Computed values

Q: What does rev-vdW-DF2//r2SCAN+rVV10 give for the reaction O-Mn(EtCp)* + N2H4 → O-Mn(NHNH2)* + EtCpH (co-reactant's ligand exchange; following O-H* + Mn(EtCp)2 → O-Mn(EtCp)* + EtCpH; the grafted Mn is bonded to one O and one OH of the surface) on hydroxylated α-cristobalite SiO$_2$(101) with 4.9 single silanols per nm² (1.63 nm² supercell) (remark: r2SCAN+rVV10 missed its lab check on barriers)?
A: The activation barrier (from the adsorbed state) is 0.91 eV, the transition-state energy (relative to the separated reactants) is 0.08 eV, the reverse barrier (from the adsorbed products) is 0.27 eV and the overall barrier (largest rise from any state to a later one, desorption included) is 1.46 eV.

Q: What does rev-vdW-DF2//r2SCAN+rVV10 give for the reaction Ge2H6(g) → Ge2H5* + H* (dissociative adsorption; Ge2H5 goes to the Ge adatom and H to the Ge rest atom) at an adatom and the nearest rest atom (bare Ge and bare Ge) on clean Ge(111) 2×2 surface with Ge adatoms (1.66 nm² supercell) (remark: r2SCAN+rVV10 missed its lab check on barriers; a lower path may exist)?
A: The activation barrier (from the adsorbed state) is 0.93 eV, the transition-state energy (relative to the separated reactants) is 0.58 eV, the reverse barrier is 1.43 eV and the overall barrier (largest rise from any state to a later one) is 0.93 eV.